According to r2SCAN meta-GGA, Al incorporated on the Si sublattice complexed with a C-site vacancy (Al$_{\mathrm{Si}}$–V$_{\mathrm{C}}$) in 4H-silicon carbide (Si at the h site, C at the k site, total moment 0 μB for q = -1 and 1 μB for q = -2, metastable geometry for q = -1) (remark: the spin is unsure) has a ΔQ (-1/-2) of 1.82 amu^½ Å and a max. atomic displacement, -1/-2 of 0.21 angstrom.
According to HISS, Zn on Al's site next to a vacancy of N in wurtzite AlN [P63mc] (net spin 1 μB at charge -1 and 0 μB at charge -2) has a ΔQ (-1/-2) of 1.75 amu^½ Å and a max. atomic displacement, -1/-2 of 0.15 angstrom.
At the HSE06 hybrid DFT level, Mg incorporated on the Hf sublattice complexed with an O-site vacancy (Mg$_{\mathrm{Hf}}$–V$_{\mathrm{O}}$) in monoclinic hafnium oxide [P2$_{1}$/c] (4-fold Hf-coordinated O site, mean distance 2.20 Å, total magnetic moment 1 μB for q = -1 and 0 μB for q = -2, metastable configuration for q = -1) shows a ΔQ (-1/-2) of 2.87 amu^½ Å and a max. atomic displacement, -1/-2 of 0.11 angstrom.